Computed values

When the reaction C8H17S* + H2O → OctSH + OH* at a full inhibitor layer of 1-octanethiol (bound by OctSH + OH* → C8H17S* + H2O; 4.2 per nm²) on amorphous HfO2 with 6.7 OH per nm² (1.19 nm² cell) is calculated with rev-vdW-DF2//r²SCAN+rVV10 (remark: r2SCAN+rVV10 missed its lab check on layers' densities and losses; one patch of a glass that a learned potential made), the activation barrier (from the adsorbed state) is 0.82 eV, the transition-state energy (relative to the separated reactants) is -0.15 eV, the reaction energy (from the separated reactants to the adsorbed products) is -1.27 eV, the reaction energy (from the separated reactants to the separated products) is 0.32 eV and the desorption energy of the gaseous product is 1.59 eV.